First-principles data

Q: What does r2SCAN+rVV10 with HSE06 band edges give for P63/mcm Sc5Ge3(0001) on P63mc AlN(10-10) (remark: this method failed a lab check: a barrier's change between two metals on one substrate)?
A: The electron barrier is 1.98 eV and the hole barrier is 3.66 eV.

Task: estimate the r2SCAN+rVV10 with HSE06 band edges result for a platinum diselenide (0001) (P-3m1) contact to boron nitride (110) (F-43m) (remark: this method failed a lab check: a barrier's change between two metals on one substrate).
Answer: electron barrier 2.67 eV and hole barrier 3.12 eV